DFT results

compound & symmetry & system & functional & remark & ²⁹Si HFC A$_{xx}$ (principal value of smallest magnitude) [MHz] & ²⁹Si hyperfine parameter A$_{2}$ (principal values ordered by magnitude) [MHz] & ²⁹Si HF tensor principal value A$_{ii}$ (largest in magnitude) [MHz] \\
\hline
3C-SiC & F-43m & B on C's site next to B on C's site, 3C polytype, charge -1, spin 1/2, about C2v symmetry, nucleus: Si with 2 C at 1.88 Å and 2 B at 1.96 to 1.97 Å, 1.96 Å from the atom with the most spin & HSE06 & the isotropic part lacks core polarization & -25.0 & 53.4 & 56.0 \\
c-Si & - & selenium–oxygen defect pair (Se$_{\mathrm{Si}}$–O$_{\mathrm{i}}$), charge +1, spin 1/2, about Cs symmetry, nucleus: Si with 4 Si at 2.35 to 2.36 Å, 5.83 Å from the atom with the most spin, mean of 2 alike & HSE06 & probably depends on the cell's size; the isotropic part lacks core polarization & -17.8 & -17.9 & -19.6 \\